formula; space group; method; result
Sr₃Fe₂SnO₉; No. 164; r²SCAN+U; states at the Fermi level 0.096 per eV per atom
Hf₂BSe; No. 166; r²SCAN; bulk modulus 141 GPa
YPt4Ga6; P-6m2; r²SCAN; "colour CIELAB (L*) 83; colour CIELAB (a*) -1; colour CIELAB (b*) 13; colour CIELAB (C*) 13"
Sr₂Ag₃In; No. 8; r²SCAN; states at the Fermi level 0.63 per eV per atom
LaYCuAg; No. 216; r²SCAN; "interband ε2 (0.5 eV) 48; interband ε2 (0.75 eV) 44; interband ε2 (1 eV) 32; interband ε2 (1.25 eV) 16; interband ε2 (1.5 eV) 11; interband ε2 (2 eV) 7.5"
C16H24N2NiO10S2; P-1; r²SCAN+rVV10 shifted to the HSE06 gap; "refractive index at long wavelengths 1.77; electronic permittivity 3.12; refractive index at 589 nm 1.82; birefringence at long wavelengths 0.396; birefringence at 589 nm 0.456; Abbe number 19"
Y4Ga5Ge2; P2/m; r²SCAN; calculated band gap 0.00 eV
Zn2CoTa2O8; C2/c; r²SCAN+U; mean electron mass 4.20 m_e